Simulation summary

- TiSn₃S₈ (space group No. 10), ultrathin sheet, thickness 1 layer: r2SCAN+D3(BJ) cleaving energy 0.30 J/m^2
- ordered GaTe₀.₅S₀.₅ (space group No. 186), ultrathin sheet, number of layers: 4: LDA cleaving energy 0.19 J/m^2
- ScBi₂SbTe₆ (space group No. 6), ultrathin sheet, number of layers: 2: HSE06+D3 cleaving energy 0.25 J/m^2
- MgSb₂F₈ (space group No. 12), ultrathin sheet, number of layers: 2: PET-MAD-S 1.6+D3(BJ) (machine-learned potential) cleaving energy 0.47 J/m^2
- YClBr₂ (space group No. 12), ultrathin sheet, number of layers: 3: rVV10 cleaving energy 0.20 J/m^2
- zirconium diselenide (ZrSe₂) (space group No. 166), ultrathin sheet, number of layers: 3: HSE06+D3 cleaving energy 0.24 J/m^2
- Bi₂In₃SbTe₉ (space group No. 8), ultrathin sheet, number of layers: 2: rVV10 cleaving energy 0.43 J/m^2
- palladium phosphide sulfide (PdPS) (space group No. 60), ultrathin sheet, number of layers: 2: r2SCAN+D3(BJ) cleaving energy 0.56 J/m^2
- Li₂OsCl₆ (space group No. 148), ultrathin sheet, thickness 1 layer: r2SCAN+rVV10 cleaving energy 0.21 J/m^2
- ScSbSe₃ (space group No. 11), ultrathin sheet, number of layers: 2: HSE06+D3 cleaving energy 0.21 J/m^2
- ZrP₂O₆F₂ (space group No. 164), ultrathin sheet, thickness 1 layer: HSE06+D3 cleaving energy 0.20 J/m^2
- AgHS (space group Aem2), sheet, 4 layers: rVV10 cleaving energy 0.45 J/m^2
- Hf₃TaSe₈ (space group No. 10), ultrathin sheet, thickness 1 layer: rev-vdW-DF2 cleaving energy 0.38 J/m^2
- ZrSSe (space group No. 10), ultrathin sheet, number of layers: 4: HSE06+D3 cleaving energy 0.27 J/m^2
- TiS5 (space group Cmcm), sheet, 3 layers: MACE-MPA-0+D3(BJ) (machine-learned potential) cleaving energy 0.37 J/m^2
- CaOBr (space group No. 12), ultrathin sheet, number of layers: 3: rVV10 cleaving energy 0.25 J/m^2